LDA run on polar orthorhombic (Pca21) Hf0.5Zr0.5O2 with Ce on 6.25% of the cation sites, zero pressure, one Hf15Zr15Ce2O64 SQS finished: lattice constant a = 5.215 Å, lattice constant b = 5.025 Å, lattice constant c = 5.042 Å
PBEsol run on (Ba + F)-doped rutile TiO2 (16-f.u. cell, 1 Ti replaced with Ba, 2 O replaced with F), minimum-energy configuration among those examined, no residual stress, sp. gr. P1, rutile parent-cell axes (a ≤ b) (remark: not checked against measurements; the rutile cell is partly reconstructed; the rutile cell can't hold a distortion that may lower it) finished: lattice constant a = 4.667 Å, lattice constant b = 4.670 Å, lattice constant c = 3.019 Å, volume per formula unit = 32.89 Å³, largest deviation of a cell angle from 90° = 1.2 degrees